Compound & Symmetry & Case & Functional & Remark & Result \\
\hline
wurtzite AlN & P63mc & S on N's site next to Zr on Al's site, charge +1, spin 1/2, about Cs symmetry, nucleus: Al with 3 N at 1.85 to 1.86 Å and 1 S at 2.20 Å, 3.75 Å from the atom with the most spin, mean of 2 alike & DD-PBE0 on HSE06 geometries & - & quadrupole coupling constant C$_{Q}$(²⁷Al) 12.6 MHz; Voronoi atomic spin population ρ 0.006 electrons \\
θ-Al$_{2}$O$_{3}$ & C2/m & point defect Hf$_{Al}$, charge 0, spin 1/2, on the Al site with 6 O at a mean 1.93 Å, about Cs symmetry, nucleus: Al with 6 O at 1.84 to 2.00 Å, 4.39 Å from the atom with the most spin & PBEsol on HSE06 geometries & the sign means little, as η is near 1 & quadrupole coupling constant C$_{Q}$(²⁷Al) 4.19 MHz \\